DFT results

Formula & Symmetry & Theory & Result \\
\hline
Gd$_3$Au$_3$Bi$_4$ & No. 220 & hybrid DFT (HSE06) & calculated electronic band gap 0.71 eV \\
ScMn3Ge2 & P63/mmc & DFT (r2SCAN) & electric field gradient (EFG) V$_{zz}$ at scandium nuclei -1.19 ×10²¹ V/m²; scandium electric field gradient (EFG) asymmetry parameter 0.00; modulus of the scandium nuclear quadrupole coupling e²Qq/h 6.34 MHz; highest ν$_{NQR}$(Sc) 1.36 MHz; electric field gradient (EFG) V$_{zz}$ at germanium nuclei 6.77 ×10²¹ V/m²; germanium electric field gradient (EFG) asymmetry parameter 0.00 \\